Relaxed structures from a DFT study of interstitial H in amorphous In-Ti oxide (In:Ti = 5:1)

They can include metastable forms and reference structures, such as a clean host or a free molecule. Learned potentials proposed many of the starting structures, and made any amorphous part.

A periodic cell (HIn50O95Ti10, charge -1), relaxed in HSE06:
156
Lattice="12.5954 0 0 0 12.5954 0 0 0 12.5954" pbc="T T T"
In 4.333 10.96 0.122
O 9.896 0.092 0.184
In 7.606 12.516 0.232
In 1.228 9.419 0.26
In 10.039 10.55 0.268
O 5.482 0.236 0.391
O 12.394 1.174 0.55
O 7.734 7.396 0.486
O 7.964 10.503 0.467
O 2.164 11.358 0.537
In 1.533 2.316 0.565
O 0.67 7.43 0.619
O 3.575 2.249 0.691
In 4.559 7.23 0.672
In 11.061 7.434 0.671
O 10.534 5.41 0.857
O 7.868 3.255 1.138
In 7.813 5.362 1.132
In 4.995 3.583 1.404
O 5.676 5.524 1.611
O 2.789 8.543 1.64
O 9.918 8.786 1.769
In 7.671 8.958 1.822
In 11.133 0.622 2.072
O 0.65 5.602 2.167
O 4.66 10.945 2.155
O 7.521 0.331 2.257
In 11.561 4.252 2.26
O 5.677 8.175 2.264
O 0.476 9.753 2.293
In 5.202 0.369 2.548
O 0.886 3.141 2.476
Ti 1.285 7.458 2.519
O 10.333 11.344 2.562
In 1.714 11.482 2.596
O 10.409 2.453 2.768
O 2.897 6.364 2.814
In 8.013 2.363 2.999
O 3.495 3.706 2.956
Ti 2.058 4.756 3.045
O 5.826 2.46 3.06
O 7.993 5.882 3.084
O 2.997 0.511 3.196
In 4.054 9.298 3.217
O 0.231 0.234 3.389
O 12.132 7.511 3.381
In 11.194 9.469 3.392
In 6.1 6.658 3.67
O 7.703 9.869 3.681
In 8.603 11.815 3.679
In 1.565 1.852 4
O 11.016 4.75 4.21
O 1.919 8.018 4.342
O 2.63 10.557 4.274
H 8.318 1.107 4.37
O 5.385 12.556 4.582
In 4.752 3.281 4.724
O 8.489 3.486 4.84
O 1.665 5.105 4.804
O 5.008 5.36 4.833
In 8.904 5.58 4.863
O 4.696 8.208 4.86
O 10.614 0.507 4.962
In 10.645 2.736 4.995
O 12.41 10.616 4.965
In 3.304 6.531 5.142
O 7.556 7.491 5.05
O 9.947 9.257 5.099
In 12.158 6.312 5.261
In 3.407 12.332 5.272
Ti 12.309 12.391 5.324
O 0.09 2.441 5.439
O 2.992 2.426 5.417
Ti 8.089 9.124 5.448
Ti 1.269 9.383 5.409
O 8.372 11.449 5.68
O 1.451 0.144 5.903
O 10.24 6.431 6.109
O 12.546 8.278 6.135
In 6.433 11.99 6.266
In 1.508 3.673 6.525
O 5.631 2.879 6.578
O 6.566 9.852 6.651
O 2.239 9.799 6.798
In 9.599 0.148 6.919
In 7.701 2.993 6.868
In 4.679 8.861 6.92
O 9.829 2.389 6.958
O 0.187 5.241 6.987
O 7.778 5.18 6.962
O 3.266 7.286 7.033
O 4.483 11.906 6.987
In 10.837 9.123 7.065
O 11.77 12.419 7.197
O 7.551 0.846 7.342
O 8.727 8.457 7.333
O 3.119 4.708 7.462
O 9.677 10.817 7.939
In 0.846 0.664 8.047
In 9.378 6.408 7.966
O 2.065 2.314 8.122
O 5.827 7.49 8.118
In 4.285 3.068 8.204
Ti 6.587 5.89 8.239
Ti 2.656 6.292 8.475
O 10.954 7.593 8.618
In 7.821 9.861 8.606
In 12.341 6.016 8.847
O 1.299 7.54 8.833
In 1.626 9.612 8.803
O 12.036 9.988 8.817
O 4.12 9.62 8.863
O 2.059 11.817 8.917
In 10.194 2.71 9.005
O 5.631 4.61 8.999
In 4.33 11.727 8.991
O 7.955 2.672 9.13
O 10.487 4.856 9.131
O 6.732 11.614 9.095
O 9.89 0.49 9.283
Ti 7.087 0.873 9.269
O 5.3 1.302 9.27
O 7.888 6.316 9.43
Ti 10.79 11.441 9.44
O 12.211 2.093 9.489
O 1.472 5.118 9.686
O 3.759 6.646 9.792
In 1.443 3.059 10.086
O 3.594 3.259 10.235
In 5.083 8.287 10.171
O 7.239 8.764 10.319
In 11.217 8.623 10.391
O 9.879 10.406 10.599
O 12.142 12.103 10.579
In 4.663 4.963 10.915
O 1.633 9.833 10.888
O 12.043 6.457 11.029
In 1.653 11.943 11.038
O 3.935 12.069 10.97
O 7.502 1.023 11.101
O 10.016 2.95 11.208
Ti 7.793 7.226 11.213
O 1.967 1.364 11.272
In 10.353 5.12 11.291
In 11.219 1.205 11.411
In 4.341 1.579 11.445
O 5.884 6.647 11.405
O 9.686 7.432 11.373
In 7.801 3.089 11.477
O 8.263 5.14 11.671
In 1.31 5.821 11.845
O 5.714 3.347 11.926
O 0.707 3.848 12.027
O 4.596 9.027 12.065
O 11.668 9.339 12.315
O 3.306 5.731 12.422

A periodic cell (HIn50O95Ti10, charge -1), relaxed in r2SCAN:
156
Lattice="12.5954 0 0 0 12.5954 0 0 0 12.5954" pbc="T T T"
O 9.964 0.105 0.12
In 1.328 9.331 0.225
In 4.494 10.976 0.189
In 10.088 10.532 0.315
In 7.756 0.093 0.419
O 5.665 0.221 0.513
O 7.774 7.399 0.497
O 2.247 11.256 0.476
O 0.728 7.362 0.649
In 11.123 7.401 0.63
O 7.998 10.623 0.597
O 12.455 1.07 0.65
O 3.837 2.144 0.697
In 4.613 7.243 0.652
In 1.69 2.135 0.785
O 10.451 5.398 0.945
O 7.683 3.263 0.969
In 7.997 5.397 1.108
In 5.247 3.628 1.261
O 5.785 5.615 1.551
O 2.863 8.446 1.61
O 9.904 8.699 1.742
In 7.655 8.989 1.812
In 10.936 0.681 2.047
O 0.838 5.484 2.144
O 0.456 9.729 2.227
In 4.585 0.688 2.324
In 11.649 4.273 2.307
O 5.688 8.217 2.29
O 4.585 11.113 2.277
O 8.333 0.64 2.42
O 2.438 0.794 2.469
Ti 1.39 7.319 2.542
O 10.437 11.241 2.488
In 1.471 11.534 2.451
O 0.88 3.126 2.616
O 3.664 3.818 2.707
O 10.383 2.572 2.753
In 8.051 2.675 2.932
O 5.885 2.395 3.007
O 2.97 6.301 2.97
O 7.842 5.15 3.157
In 4.008 9.344 3.213
Ti 2.143 4.583 3.252
O 12.175 7.421 3.343
In 11.218 9.36 3.319
O 0.012 0.222 3.46
In 6.057 6.526 3.565
O 7.75 9.859 3.694
In 8.787 11.717 3.74
In 1.445 1.719 4.116
O 2.478 10.664 4.122
O 10.948 4.749 4.231
O 1.972 8.138 4.284
O 4.186 0.818 4.531
In 4.737 3.257 4.622
H 5.106 0.629 4.848
O 7.641 7.349 4.772
O 10.434 0.504 4.922
O 2.647 3.201 4.932
O 8.463 3.193 4.931
O 1.472 5.429 4.894
O 5.01 5.354 4.901
In 8.855 5.463 4.906
O 4.686 8.28 4.876
In 10.607 2.739 5.045
O 12.3 10.607 4.98
O 10.013 9.09 5.054
In 3.304 6.585 5.213
In 12.117 6.292 5.277
Ti 1.166 9.373 5.336
Ti 12.141 12.393 5.309
Ti 8.163 8.99 5.383
O 12.577 2.41 5.557
O 8.632 11.311 5.735
In 3.123 11.845 5.691
O 1.383 0.287 5.86
In 6.559 11.932 5.885
O 10.201 6.401 6.105
O 12.572 8.248 6.158
O 5.519 2.79 6.522
In 1.376 3.81 6.536
O 6.724 9.789 6.566
O 2.163 10.019 6.695
In 7.617 2.891 6.937
O 7.776 5.107 6.893
In 4.746 8.99 6.898
O 4.664 11.458 6.93
In 9.578 0.123 7.03
O 9.816 2.352 7.025
O 12.566 5.192 7.097
O 3.228 7.466 7.072
In 10.841 9.094 7.082
O 11.744 12.42 7.206
O 8.749 8.342 7.271
O 7.529 0.738 7.375
O 3.063 4.825 7.432
O 2.085 2.363 8.025
In 9.435 6.326 7.989
O 9.694 10.721 8.035
In 0.797 0.728 8.09
In 4.22 3.118 8.141
Ti 6.594 5.928 8.141
O 5.859 7.565 8.082
Ti 2.655 6.379 8.481
In 7.814 9.788 8.513
O 10.974 7.575 8.66
O 1.25 7.565 8.848
In 1.684 9.633 8.751
O 12.084 10.004 8.785
O 5.602 4.652 8.884
O 4.059 9.612 8.89
O 2.162 11.899 8.852
In 10.207 2.687 9.035
In 12.361 5.984 8.977
In 4.443 11.71 8.997
O 7.943 2.659 9.142
O 5.292 1.236 9.229
O 10.481 4.825 9.189
O 6.736 11.511 9.193
O 9.882 0.473 9.288
Ti 7.101 0.749 9.302
O 7.873 6.299 9.377
O 12.27 2.118 9.503
Ti 10.831 11.443 9.477
O 1.524 5.124 9.781
O 3.78 6.716 9.796
In 1.498 3.045 10.168
O 3.612 3.262 10.173
In 5.132 8.326 10.167
O 7.299 8.766 10.296
In 11.277 8.665 10.389
O 12.262 12.153 10.497
O 9.972 10.436 10.697
In 4.666 5.014 10.83
O 1.637 9.802 10.829
In 1.772 11.908 11.029
O 4.051 12.047 11.008
O 7.487 0.998 11.127
O 10.064 2.906 11.238
O 12.062 6.342 11.167
Ti 7.844 7.218 11.182
O 2.068 1.339 11.345
In 4.419 1.582 11.346
In 7.791 3.106 11.335
In 10.388 5.049 11.342
O 9.725 7.45 11.349
O 5.925 6.665 11.372
In 11.377 1.223 11.465
O 8.304 5.154 11.618
O 5.724 3.385 11.743
In 1.357 5.689 12.006
O 4.703 9.06 12.088
O 0.814 3.692 12.168
O 11.744 9.301 12.327
O 3.393 5.698 12.423

A periodic cell (HIn50O95Ti10, charge -1), relaxed in HSE06:
156
Lattice="12.5954 0 0 0 12.5954 0 0 0 12.5954" pbc="T T T"
O 9.971 0.091 0.139
In 1.304 9.335 0.226
In 4.462 10.97 0.185
In 10.105 10.529 0.326
In 7.752 0.058 0.416
O 5.672 0.167 0.549
O 7.78 7.395 0.484
O 2.223 11.255 0.468
O 12.433 1.135 0.638
In 11.122 7.386 0.615
O 8.025 10.603 0.603
O 3.85 2.125 0.694
In 4.608 7.253 0.661
O 0.724 7.36 0.658
In 1.696 2.141 0.781
O 10.474 5.388 0.934
O 7.681 3.277 0.994
In 7.968 5.397 1.104
In 5.229 3.629 1.268
O 5.771 5.612 1.543
O 2.849 8.446 1.619
O 9.929 8.694 1.733
In 7.674 8.973 1.807
In 10.963 0.674 2.048
O 0.81 5.494 2.183
O 0.436 9.766 2.205
In 4.576 0.678 2.322
In 11.634 4.266 2.319
O 5.696 8.212 2.294
O 4.498 11.106 2.268
O 8.29 0.614 2.423
O 2.428 0.801 2.46
Ti 1.374 7.316 2.549
O 10.432 11.248 2.501
In 1.505 11.525 2.464
O 0.876 3.137 2.61
O 3.633 3.834 2.685
O 10.381 2.548 2.76
In 8.04 2.636 2.931
O 5.864 2.412 3.01
O 2.936 6.306 2.971
O 7.846 5.229 3.156
In 3.993 9.336 3.213
Ti 2.128 4.591 3.251
In 11.22 9.363 3.319
O 12.186 7.441 3.365
O 0.026 0.214 3.46
In 6.075 6.535 3.566
O 7.773 9.837 3.689
In 8.778 11.705 3.737
In 1.437 1.73 4.104
O 2.468 10.654 4.147
O 10.942 4.741 4.234
O 1.955 8.147 4.288
O 4.174 0.799 4.516
In 4.722 3.275 4.614
H 5.086 0.624 4.835
O 7.632 7.362 4.814
O 10.465 0.506 4.936
O 2.644 3.206 4.916
O 8.46 3.197 4.91
O 1.477 5.431 4.897
O 4.985 5.369 4.857
In 8.849 5.455 4.91
O 4.67 8.304 4.878
In 10.607 2.731 5.043
O 12.307 10.61 4.984
O 10.011 9.091 5.055
In 3.297 6.608 5.193
In 12.115 6.29 5.282
Ti 12.156 12.387 5.305
Ti 8.174 8.988 5.388
Ti 1.156 9.37 5.353
O 12.584 2.441 5.54
O 8.639 11.33 5.73
In 3.119 11.839 5.698
O 1.388 0.296 5.844
In 6.557 11.935 5.884
O 10.196 6.37 6.107
O 12.554 8.256 6.157
O 5.513 2.819 6.517
In 1.379 3.821 6.527
O 6.739 9.787 6.576
O 2.118 10.019 6.716
In 7.616 2.878 6.934
O 7.774 5.09 6.904
In 4.775 8.966 6.905
O 4.645 11.453 6.941
In 9.59 0.123 7.03
O 9.807 2.354 7.022
O 12.589 5.213 7.099
O 3.246 7.455 7.062
In 10.837 9.098 7.086
O 11.766 12.434 7.194
O 8.77 8.357 7.279
O 7.54 0.739 7.395
O 3.057 4.827 7.44
O 2.081 2.374 8.016
In 9.448 6.326 7.989
O 9.706 10.732 8.042
In 0.808 0.739 8.085
In 4.217 3.142 8.134
O 5.874 7.523 8.061
Ti 6.61 5.909 8.155
Ti 2.669 6.383 8.471
In 7.825 9.804 8.511
O 10.984 7.57 8.66
O 1.275 7.563 8.839
In 1.667 9.634 8.768
O 12.072 9.999 8.809
O 5.611 4.649 8.892
O 4.096 9.601 8.889
O 2.154 11.904 8.862
In 10.213 2.686 9.031
In 12.372 5.992 8.978
In 4.449 11.695 9.003
O 5.303 1.227 9.241
O 7.946 2.642 9.152
O 10.494 4.821 9.185
O 6.748 11.521 9.198
O 9.926 0.473 9.285
Ti 7.093 0.754 9.309
O 7.894 6.288 9.375
O 12.282 2.118 9.509
Ti 10.844 11.44 9.487
O 1.529 5.132 9.776
O 3.799 6.708 9.771
In 1.504 3.052 10.167
O 3.619 3.263 10.161
In 5.136 8.318 10.174
O 7.305 8.745 10.274
In 11.22 8.663 10.385
O 12.254 12.148 10.522
O 9.974 10.45 10.699
In 4.671 5.015 10.831
O 1.664 9.812 10.838
In 1.77 11.915 11.026
O 4.055 12.055 11.007
O 7.491 0.993 11.139
O 10.063 2.904 11.225
O 12.058 6.322 11.167
Ti 7.836 7.207 11.169
O 2.076 1.341 11.342
In 4.397 1.59 11.334
In 7.786 3.095 11.346
In 10.377 5.046 11.333
O 9.714 7.428 11.339
O 5.94 6.662 11.355
In 11.357 1.217 11.462
O 8.303 5.139 11.625
O 5.718 3.388 11.755
In 1.364 5.706 11.985
O 4.721 9.058 12.093
O 0.892 3.709 12.163
O 11.731 9.28 12.305
O 3.395 5.747 12.39

A periodic cell (HIn50O95Ti10, charge -1), relaxed in r2SCAN:
156
Lattice="12.5954 0 0 0 12.5954 0 0 0 12.5954" pbc="T T T"
O 9.963 0.054 0.121
In 1.314 9.343 0.223
In 4.514 10.996 0.179
In 7.764 0.071 0.401
In 10.083 10.501 0.395
O 5.671 0.224 0.547
O 7.771 7.41 0.462
O 2.299 11.249 0.47
In 4.652 7.223 0.603
O 0.838 7.335 0.627
O 7.972 10.599 0.636
O 12.451 1.06 0.741
O 3.835 2.111 0.703
In 1.709 2.101 0.814
O 7.626 3.26 0.926
O 10.514 5.455 0.911
In 8.002 5.397 1.042
In 11.296 7.398 1.025
In 5.315 3.527 1.236
O 5.796 5.551 1.476
O 2.893 8.432 1.62
O 9.852 8.69 1.826
In 7.649 8.958 1.843
In 10.843 0.701 2.149
O 0.931 5.454 2.141
O 0.387 9.809 2.139
In 11.717 4.237 2.222
O 8.367 0.696 2.346
O 5.709 8.126 2.304
O 4.731 11.036 2.275
O 10.322 2.715 2.424
In 1.482 11.538 2.442
In 4.673 0.607 2.453
Ti 1.538 7.267 2.519
O 2.533 0.757 2.589
O 0.935 3.096 2.641
O 10.278 11.255 2.573
O 3.743 3.793 2.698
In 8.16 2.73 2.886
O 5.971 2.373 3.016
O 3.087 6.277 2.983
O 7.895 5.12 3.089
O 12.121 7.427 3.176
In 4.062 9.312 3.198
Ti 2.228 4.522 3.251
O 0.033 0.164 3.428
In 11.184 9.437 3.354
In 6.012 6.349 3.478
O 7.793 9.751 3.788
In 8.47 11.787 3.783
O 2.514 10.591 4.079
In 1.379 1.677 4.172
O 11.022 4.758 4.166
O 1.913 8.072 4.269
O 10.538 0.944 4.53
O 4.593 0.575 4.644
In 4.792 3.1 4.636
O 7.523 7.173 4.804
O 2.715 3.115 4.916
O 8.524 3.242 4.939
O 5.022 5.261 4.908
O 1.537 5.404 4.87
In 8.856 5.428 4.881
O 4.679 8.304 4.903
O 12.329 10.533 4.866
In 10.701 2.903 5.181
In 12.153 6.297 5.223
In 3.358 6.557 5.24
O 9.956 9.068 5.158
Ti 11.828 12.335 5.165
Ti 1.176 9.377 5.313
Ti 8.053 8.775 5.415
O 9.896 11.505 5.428
H 9.913 10.492 5.458
In 3.139 11.901 5.567
O 0.069 2.524 5.667
In 6.372 12.226 5.67
O 1.331 0.215 5.797
O 10.215 6.338 6.088
O 12.56 8.23 6.128
O 6.864 9.876 6.446
In 1.472 3.861 6.527
O 5.579 2.743 6.551
O 2.17 10.033 6.673
O 4.71 11.43 6.827
In 7.662 2.908 6.949
O 7.78 5.098 6.908
In 4.741 9.073 6.867
O 9.835 2.348 7.074
O 0.019 5.228 7.051
O 3.243 7.494 7.068
O 11.709 12.534 7.056
In 9.572 0.14 7.188
In 10.847 9.008 7.157
O 7.527 0.695 7.273
O 8.702 8.245 7.288
O 3.138 4.862 7.391
In 0.83 0.765 7.885
O 2.151 2.37 7.996
In 9.434 6.262 7.993
O 5.881 7.665 8.033
O 9.635 10.699 8.014
In 4.247 3.123 8.136
Ti 6.566 5.975 8.091
Ti 2.666 6.403 8.463
In 7.775 9.756 8.483
O 10.971 7.534 8.669
In 1.67 9.651 8.727
O 1.257 7.579 8.833
O 12.044 9.994 8.801
O 2.133 11.925 8.822
O 5.595 4.689 8.851
In 12.386 5.96 8.938
O 4.047 9.655 8.862
In 4.417 11.743 8.931
O 7.952 2.593 9.123
In 10.261 2.656 9.091
O 5.279 1.221 9.168
O 10.5 4.797 9.181
O 6.713 11.505 9.15
O 9.889 0.414 9.327
Ti 7.077 0.727 9.287
O 7.816 6.298 9.342
O 12.309 2.041 9.469
Ti 10.832 11.348 9.577
O 1.554 5.09 9.727
O 3.792 6.736 9.773
In 5.115 8.355 10.149
In 1.498 3.004 10.152
O 3.612 3.246 10.162
O 7.261 8.789 10.285
In 11.286 8.515 10.486
O 12.203 12.081 10.623
O 9.965 10.323 10.745
In 4.674 4.999 10.815
O 1.594 9.809 10.816
In 1.764 11.908 11.005
O 4.063 12.05 10.971
O 7.455 0.959 11.099
O 12.115 6.377 11.08
Ti 7.823 7.227 11.143
O 10.094 2.908 11.246
O 9.658 7.33 11.189
In 4.4 1.569 11.349
In 7.808 3.074 11.323
In 10.387 5.145 11.335
O 2.054 1.322 11.364
O 5.902 6.661 11.351
In 11.388 1.208 11.554
O 8.291 5.118 11.576
O 5.724 3.338 11.685
In 1.377 5.677 11.943
O 4.688 9.068 12.078
O 0.827 3.68 12.166
O 3.401 5.702 12.387
O 11.692 9.181 12.414

A periodic cell (HIn50O95Ti10, charge -1), relaxed in HSE06:
156
Lattice="12.5954 0 0 0 12.5954 0 0 0 12.5954" pbc="T T T"
O 9.964 0.038 0.144
In 1.28 9.35 0.225
In 4.486 10.994 0.177
In 7.756 0.047 0.409
O 7.786 7.402 0.448
In 10.094 10.495 0.413
O 2.284 11.244 0.462
O 5.673 0.187 0.583
In 4.649 7.228 0.602
O 0.841 7.334 0.635
O 7.993 10.585 0.647
O 12.434 1.112 0.734
O 3.833 2.106 0.691
In 1.71 2.114 0.802
O 7.602 3.265 0.94
O 10.56 5.458 0.899
In 7.954 5.393 1.033
In 11.309 7.394 1.076
In 5.299 3.52 1.24
O 5.778 5.546 1.478
O 2.872 8.434 1.636
O 9.863 8.699 1.841
In 7.663 8.943 1.839
O 0.342 9.874 2.101
In 10.86 0.704 2.158
In 11.703 4.227 2.235
O 0.905 5.463 2.177
O 5.715 8.118 2.3
O 4.67 11.024 2.267
O 8.328 0.685 2.357
O 10.305 2.708 2.393
In 1.504 11.537 2.448
In 4.675 0.589 2.468
Ti 1.534 7.26 2.523
O 2.541 0.758 2.587
O 0.935 3.102 2.632
O 10.267 11.273 2.592
O 3.71 3.816 2.67
In 8.158 2.716 2.882
O 5.945 2.389 3.029
O 3.059 6.281 2.982
O 7.901 5.154 3.083
Ti 2.214 4.526 3.248
O 12.122 7.458 3.178
In 4.048 9.306 3.192
O 0.055 0.162 3.427
In 11.181 9.462 3.364
In 6.034 6.358 3.473
O 7.795 9.735 3.788
In 8.462 11.775 3.788
O 2.496 10.58 4.092
In 1.388 1.684 4.161
O 11.024 4.747 4.174
O 1.887 8.079 4.266
O 10.59 0.967 4.518
O 4.604 0.519 4.641
In 4.79 3.144 4.632
O 7.534 7.18 4.818
O 2.723 3.125 4.896
O 8.532 3.243 4.931
O 5.005 5.288 4.872
O 1.542 5.408 4.874
In 8.847 5.419 4.886
O 4.656 8.328 4.9
O 12.33 10.544 4.871
In 10.711 2.906 5.205
In 12.15 6.289 5.235
In 3.346 6.582 5.216
O 9.945 9.104 5.173
Ti 11.844 12.351 5.159
Ti 1.159 9.378 5.318
Ti 8.063 8.775 5.418
O 9.907 11.547 5.435
H 9.917 10.544 5.479
O 0.089 2.552 5.644
In 3.141 11.882 5.567
In 6.368 12.213 5.677
O 1.353 0.23 5.789
O 10.207 6.309 6.092
O 12.533 8.235 6.11
O 5.576 2.767 6.542
In 1.482 3.869 6.518
O 6.872 9.844 6.459
O 2.12 10.023 6.686
O 4.704 11.415 6.833
O 7.776 5.08 6.917
In 4.764 9.04 6.874
In 7.663 2.896 6.952
O 11.728 12.572 7.03
O 9.834 2.352 7.083
O 0.034 5.234 7.053
O 3.253 7.479 7.055
In 9.589 0.145 7.213
In 10.844 9.011 7.163
O 7.538 0.694 7.285
O 8.722 8.253 7.298
O 3.135 4.858 7.402
In 0.852 0.77 7.879
O 2.159 2.375 7.981
In 9.44 6.267 7.999
O 5.882 7.607 8.006
O 9.648 10.706 8.027
In 4.244 3.131 8.129
Ti 6.571 5.946 8.1
Ti 2.681 6.402 8.453
In 7.792 9.765 8.486
O 10.984 7.533 8.664
In 1.655 9.648 8.74
O 1.282 7.575 8.819
O 12.04 9.994 8.816
O 2.135 11.922 8.828
O 5.595 4.675 8.859
In 12.396 5.966 8.932
O 4.081 9.643 8.858
In 4.426 11.726 8.936
O 7.954 2.568 9.13
In 10.282 2.659 9.093
O 6.732 11.513 9.149
O 5.288 1.207 9.17
O 10.508 4.798 9.183
O 9.938 0.408 9.331
Ti 7.069 0.73 9.295
O 7.821 6.275 9.339
O 12.329 2.048 9.453
Ti 10.85 11.335 9.595
O 1.558 5.099 9.72
O 3.808 6.728 9.749
In 1.502 3.012 10.149
O 3.614 3.242 10.15
In 5.113 8.344 10.157
O 7.254 8.762 10.257
In 11.248 8.49 10.495
O 12.2 12.084 10.643
In 4.671 4.995 10.815
O 1.602 9.819 10.824
O 9.98 10.323 10.751
In 1.762 11.914 11.002
O 4.069 12.059 10.97
O 7.455 0.951 11.109
O 12.111 6.375 11.062
Ti 7.811 7.21 11.125
O 9.627 7.304 11.14
O 10.099 2.9 11.234
In 4.376 1.578 11.34
In 7.801 3.062 11.329
In 10.383 5.149 11.334
O 5.906 6.653 11.348
O 2.054 1.322 11.356
In 11.362 1.193 11.563
O 8.297 5.096 11.588
O 5.716 3.338 11.69
In 1.377 5.696 11.922
O 4.699 9.066 12.081
O 0.887 3.699 12.151
O 3.397 5.747 12.354
O 11.665 9.145 12.412

A periodic cell (In50O95Ti10), relaxed in r2SCAN:
155
Lattice="12.5954 0 0 0 12.5954 0 0 0 12.5954" pbc="T T T"
O 9.926 0.181 0.19
In 1.317 9.375 0.249
In 4.486 11.046 0.176
In 7.763 0.129 0.43
In 10.106 10.566 0.365
O 7.774 7.427 0.458
O 2.285 11.341 0.533
O 5.68 0.285 0.57
O 12.528 1.123 0.585
In 1.649 2.324 0.626
In 4.615 7.238 0.595
O 0.807 7.358 0.6
O 3.713 2.135 0.694
O 8.017 10.666 0.674
O 7.588 3.187 0.889
O 10.473 5.484 0.854
In 7.966 5.375 0.989
In 11.242 7.427 0.965
In 5.265 3.489 1.228
O 5.779 5.533 1.429
O 2.911 8.437 1.614
O 9.854 8.756 1.826
In 7.654 9 1.838
In 11.103 0.792 2.083
O 0.915 5.437 2.094
O 10.282 2.725 2.182
In 11.69 4.264 2.159
O 0.546 9.707 2.227
O 4.79 10.959 2.232
O 5.738 8.116 2.288
O 10.546 11.3 2.444
O 7.98 0.591 2.55
Ti 1.499 7.305 2.496
In 1.671 11.486 2.542
In 5.09 0.463 2.607
O 0.972 3.036 2.582
O 3.764 3.871 2.71
In 8.179 2.704 2.856
O 7.89 5.057 3.035
O 3.053 6.304 2.954
O 5.955 2.44 3.053
O 12.092 7.372 3.119
O 2.991 0.499 3.239
Ti 2.201 4.543 3.204
In 4.131 9.267 3.198
In 11.285 9.398 3.328
O 0.202 0.149 3.365
In 6.069 6.35 3.416
In 8.869 11.716 3.643
O 7.734 9.974 3.75
O 11.039 4.72 4.115
In 1.436 1.685 4.187
O 2.595 10.454 4.175
O 10.651 1.011 4.262
O 1.829 8.001 4.305
In 4.829 3.298 4.617
O 7.649 7.271 4.567
O 5.311 0.116 4.684
O 1.528 5.351 4.822
In 8.873 5.45 4.8
O 12.363 10.557 4.846
O 2.783 3.096 4.945
O 8.559 3.247 4.901
O 5.082 5.379 4.921
O 4.668 8.333 4.959
O 9.97 8.984 4.981
Ti 11.79 12.308 5.109
In 10.731 2.899 5.177
In 12.155 6.317 5.185
In 3.339 6.574 5.184
In 3.352 12.076 5.24
Ti 8.17 8.851 5.284
Ti 1.199 9.379 5.354
O 9.894 11.61 5.434
O 0.098 2.502 5.669
O 1.509 0.2 5.796
O 10.226 6.251 6.061
O 12.468 8.267 6.09
In 6.365 11.982 6.262
O 6.996 10.043 6.388
O 5.57 2.77 6.511
In 1.49 3.874 6.506
O 7.715 5.173 6.844
O 2.127 9.907 6.771
In 7.654 2.97 6.882
In 4.443 9.094 6.914
O 4.469 11.374 6.899
O 9.836 2.358 7.034
O 0.075 5.29 7.014
O 3.14 7.426 7.034
In 10.783 9.147 7.043
O 11.757 12.565 6.959
In 9.619 0.134 7.192
O 7.586 0.753 7.186
O 8.654 8.271 7.151
O 3.145 4.861 7.385
In 0.908 0.742 7.782
In 9.39 6.327 7.93
O 2.147 2.391 7.988
Ti 6.516 6.08 8.034
O 5.855 7.827 7.994
O 9.601 10.699 8.041
In 4.26 3.164 8.116
In 7.718 9.702 8.437
Ti 2.61 6.389 8.471
O 10.898 7.641 8.592
O 5.607 4.763 8.814
In 1.595 9.686 8.809
O 12.006 10.056 8.835
In 12.32 6.064 8.861
O 1.234 7.616 8.893
O 6.633 11.557 8.905
O 2.053 11.942 8.902
In 10.261 2.713 9.027
O 3.939 9.671 8.951
In 4.271 11.767 8.978
O 5.236 1.25 9.132
O 7.892 2.589 9.058
O 10.461 4.858 9.123
O 9.886 0.446 9.308
Ti 7.038 0.78 9.267
O 7.771 6.405 9.281
O 12.262 2.052 9.441
Ti 10.795 11.364 9.612
O 1.482 5.133 9.657
O 3.791 6.745 9.724
In 1.449 3.059 10.029
O 3.581 3.327 10.125
In 5.077 8.392 10.159
O 7.231 8.852 10.295
In 11.239 8.55 10.459
O 12.121 12.091 10.709
In 4.673 5.035 10.795
O 9.903 10.355 10.772
O 1.585 9.896 10.886
O 12.065 6.455 11.016
O 4.03 12.122 11.01
O 7.42 0.928 11.053
Ti 7.786 7.274 11.139
In 1.669 11.992 11.074
O 10.019 2.957 11.168
O 9.623 7.357 11.164
O 2.03 1.413 11.257
In 4.312 1.639 11.326
In 7.769 3.076 11.291
In 10.347 5.19 11.279
O 5.879 6.701 11.345
In 11.311 1.281 11.486
O 8.236 5.133 11.524
O 5.683 3.338 11.67
In 1.346 5.773 11.844
O 0.704 3.798 12.041
O 4.669 9.104 12.086
O 3.359 5.737 12.34
O 11.687 9.226 12.405
